* Zr6Ni16Si7 (Fm-3m): r2SCAN magnetic moment 0.00 μB/atom
* CuGaHg2Se4 (I-4), (101) surface plane: r²SCAN+rVV10 surface energy σ 0.51 J/m²
* BiNi2Sr5 (I4/mcm), (001) surface plane: the study of adsorption in HSE06+D4 (starting from r²SCAN's structures) H adsorption energy (HSE06+D4) -0.80 eV, energy of adsorption of CO from the D4-corrected HSE06 hybrid functional -2.07 eV, E_ads(H) − E_ads(CO) (HSE06+D4) 1.27 eV
* Ga4HoNi (Cmcm), (112) surface plane, non-spin-polarized: r2SCAN surface energy σ 1.09 J/m²